the gas-phase dissociative ionization e⁻ + InH3(PMe3) → InH2(PMe3) + H⁺ + 2 e⁻ was studied in CCSD(T)//ωB97X-D3(BJ) (remark: not checked against measurements), where its thermodynamic energy threshold E_thr at 0 K equals 16.72 eV.
the gas-phase EI fragmentation Ti(SH) + e⁻ → [SH]⁺ + Ti + 2e⁻ was studied in r2SCAN-D4//ωB97X-D3(BJ) (remark: not checked against measurements; a ground state's spin is unsure), where its thermodynamic energy threshold E_thr at 0 K equals 14.28 eV.
Within r2SCAN-D4//ωB97X-D3(BJ), the gas-phase dissociative electron attachment e⁻ + Ga(NMe2) → Ga + NMe2⁻ (remark: not checked against measurements) is found to have a thermodynamic energy threshold E_thr at 0 K of 2.58 eV.
Within B2GP-PLYP-D3(BJ)//ωB97X-D3(BJ), the process InCl2(OCH2CF3)(g) + e⁻ → InCl(OCH2CF3)(g) + Cl⁺(g) + 2e⁻ (remark: not checked against measurements) is found to have a thermodynamic energy threshold E_thr at 0 K of 16.57 eV.
Within r2SCAN-D4//ωB97X-D3(BJ), the gas-phase dissociative electron attachment e⁻ + IrCp(PF3) → Ir(PF3)⁻ + Cp (remark: not checked against measurements; a ground state's spin is unsure) is found to have a thermodynamic energy threshold E_thr at 0 K of 2.05 eV.
the gas-phase dissociative electron attachment e⁻ + PhNHMe → C6H6N⁻ (SMILES [NH]c1ccccc1) + CH3 (parent molecule: N-methylaniline) was studied in ωB97M-V//ωB97X-D3(BJ) (remark: not checked against measurements), where its thermodynamic energy threshold E_thr at 0 K equals 1.55 eV.
the gas-phase dissociative electron attachment e⁻ + ZrMeCl2 → ZrMeCl + Cl⁻ was studied in PBE0-D3(BJ)//ωB97X-D3(BJ) (remark: not checked against measurements; a ground state's spin is unsure), where its thermodynamic energy threshold E_thr at 0 K equals 1.79 eV.
the gas-phase dissociative ionization e⁻ + ScHEt2 → ScEt2⁺ (rearranged) + H + 2 e⁻ was studied in r2SCAN-D4//ωB97X-D3(BJ) (remark: not checked against measurements), where its thermodynamic energy threshold E_thr at 0 K equals 8.35 eV.